Simulation summary

Q: What does DFT-r2SCAN give for elemental ruthenium (Ru) (P63/mmc, hexagonal) (relaxed (0001)[1-100] shear, constant hydrostatic P = 8 GPa, stress and strain measured from the pressurized state)?
A: The strain normal to the plane (at 1.4% shear strain) is 0.0 %, the strain normal to the plane (at 3.5% shear strain) is 0.1 %, the strain normal to the plane (at 7% shear strain) is 0.4 %, the strain normal to the plane (at 10.5% shear strain) is 0.8 %, the strain normal to the plane (at 12.2% shear strain) is 1.1 % and the strain normal to the plane (at 14% shear strain) is 1.4 %.

Task: estimate the harmonic transition-state theory on rev-vdW-DF2 result for the reaction Cu(hfac)2* → Cu(hfac)* + hfac* on Al-terminated θ-CuAl2(001) (hfac: hexafluoroacetylacetonate) (remark: this method missed its lab check on barriers; it probably has a faster way to split).
Answer: log10 of the forward rate constant in s⁻¹ (200 °C) 8.5, log10 of the forward rate constant in s⁻¹ (300 °C) 9.1, log10 of the forward rate constant in s⁻¹ (400 °C) 9.6 and log10 of the reaction probability per collision from the gas (300 °C) 0.0

Task: estimate the DFT (LDA) result for Pca2_1 Hf0.5Zr0.5O2:(Al,Ti) with 12.5% Al and 6.25% Ti on the cation sublattice and 3.12% charge-compensating V_O on the O sublattice (zero pressure, one Hf13Zr13Al4Ti2O62 SQS) (remark: not checked against measurements; a more distorted form of the stress-free polar phase is lower).
Answer: lattice constant a 5.172 Å, lattice constant b 4.935 Å and lattice constant c 5.003 Å

Q: What does DFT-r2SCAN give for Hf replacing Al at the coherent twin interface with (111) twin plane in scandium trialuminide (Al3Sc) (Pm-3m, cubic)?
A: The Bader charge of Hf (on the site nearest the fault plane) is 0.37 e, the distance from Hf to its nearest atom (on the site nearest the fault plane) is 2.843 Å, the Bader charge of Hf (far from the fault) is 0.38 e, the distance from Hf to its nearest atom (far from the fault) is 2.877 Å and the relaxation volume (far from the fault) is 11.9 Å³.